First-principles data

Task: estimate the DFT (PBEsol) result for a (100) film of HgIn2 (about 9 Å thick, with Ag for the outermost Hg) (remark: doubtful).
Answer: density of states within about 0.2 eV of the Fermi level 0.447 states/eV per atom

Q: What does rSCAN give for a 2D slab of NbSTe in R3m (1 layer)?
A: The density of states within about 0.2 eV of the Fermi level is 1.095 states/eV per atom.

Task: estimate the DFT (PBEsol) result for the (111) surface of Te in Pm-3m (7.3 Å film) (remark: doubtful).
Answer: density of states within about 0.2 eV of the Fermi level 0.831 states/eV per atom

Task: estimate the DFT (PBE) result for a (001) film of MgAg2 (about 10 Å thick ({0001} on the underlying hexagonal axes), with Hg for the outermost Ag) (remark: doubtful: the cells may differ in a second way, such as a distortion that only some of them made, so their differences needn't come from the stated change).
Answer: density of states within about 0.2 eV of the Fermi level 0.330 states/eV per atom

Q: What does DFT (PBE) give for the (111) surface of L12 Ni3Mn in Pm-3m (4.0 Å film)?
A: The density of states within about 0.2 eV of the Fermi level is 1.110 states/eV per atom, the spin polarisation near the Fermi level is -52.08 % and the largest spin moment on one atom is 3.574 μB.

Task: estimate the DFT (PBEsol) result for a (10-10)-oriented FePd surface in P6₃/mmc (9.3 Å film).
Answer: density of states within about 0.2 eV of the Fermi level 0.812 states/eV per atom, spin polarisation near the Fermi level -61.96 % and largest spin moment on one atom 2.972 μB

Q: What does DFT (PBEsol) give for a (001)-oriented tetragonal rutile VO₂ surface (4.2 Å film)?
A: The density of states within about 0.2 eV of the Fermi level is 0.363 states/eV per atom, the spin polarisation near the Fermi level is 97.69 % and the largest spin moment on one atom is 0.577 μB.

Q: What does DFT (r2SCAN) give for CrB-type CaSi?
A: The density of states within about 0.2 eV of the Fermi level is 0.381 states/eV per atom and the mean Fermi velocity is 3.986 10⁵ m/s.

Q: What does DFT (LDA) give for the (101) surface of ThCr2Si2-type BaRh2As2 in I4/mmm (3.8 Å film)?
A: The density of states within about 0.2 eV of the Fermi level is 1.173 states/eV per atom.

Task: estimate the DFT (r2SCAN) result for a (10-10)-oriented delta′-NbN surface in P6₃/mmc (5.1 Å film).
Answer: density of states within about 0.2 eV of the Fermi level 0.698 states/eV per atom

Q: What does DFT (PBEsol) give for NbVCO in R3m?
A: The density of states within about 0.2 eV of the Fermi level is 0.430 states/eV per atom and the mean Fermi velocity is 4.578 10⁵ m/s.

Task: estimate the RPBE result for a (001) film of AuGa (about 13 Å thick).
Answer: density of states within about 0.2 eV of the Fermi level 0.358 states/eV per atom

Task: estimate the PBE+D3(BJ) result for a 2D slab of NbMoSe₄ in Cm (2 layers).
Answer: density of states within about 0.2 eV of the Fermi level 0.637 states/eV per atom

Q: What does DFT (PBEsol) give for a (110)-oriented Y₂PtZn surface in P4/mmm (12.6 Å film)?
A: The density of states within about 0.2 eV of the Fermi level is 0.688 states/eV per atom.

Task: estimate the DFT (PBE) result for a (11-20)-oriented AgRu surface in P-6m2 (4.0 Å film).
Answer: density of states within about 0.2 eV of the Fermi level 1.727 states/eV per atom

Task: estimate the DFT (r2SCAN) result for a (010)-oriented TiGe₂ surface in Immm (7.0 Å film).
Answer: density of states within about 0.2 eV of the Fermi level 0.552 states/eV per atom

Task: estimate the SCAN result for the (010) surface of RhSi in P21/c (9.2 Å film).
Answer: density of states within about 0.2 eV of the Fermi level 0.277 states/eV per atom

Q: What does RPBE give for a (11-20)-oriented LiIr surface in P-6m2 (7.9 Å film)?
A: The density of states within about 0.2 eV of the Fermi level is 0.787 states/eV per atom.

Q: What does DFT (PBEsol) give for a (11-20)-oriented VNbN₂ surface in P-6m2 (8.5 Å film)?
A: The density of states within about 0.2 eV of the Fermi level is 0.378 states/eV per atom and the spin polarisation near the Fermi level is -6.07 %.

Task: estimate the DFT (r2SCAN) result for the (110) surface of NiCu3 in Pmmm (6.2 Å film) (remark: doubtful).
Answer: density of states within about 0.2 eV of the Fermi level 0.463 states/eV per atom

Task: estimate the DFT (r2SCAN) result for the (001) surface of Cd in I4/mmm (4.3 Å film) (remark: doubtful).
Answer: density of states within about 0.2 eV of the Fermi level 0.543 states/eV per atom

Task: estimate the DFT (PBE) result for a (001) surface slab of RuPt₄ (about 14 Å thick ({110} on the underlying cubic axes), with Pd for the outermost Pt).
Answer: density of states within about 0.2 eV of the Fermi level 1.141 states/eV per atom

Q: What does DFT (PBE) give for a (110)-oriented CrB₄ surface in Immm (4.9 Å film) (remark: doubtful)?
A: The density of states within about 0.2 eV of the Fermi level is 0.510 states/eV per atom.

Task: estimate the RPBE result for the (001) surface of Ni3Al4 in C2/m (13.5 Å film).
Answer: density of states within about 0.2 eV of the Fermi level 0.530 states/eV per atom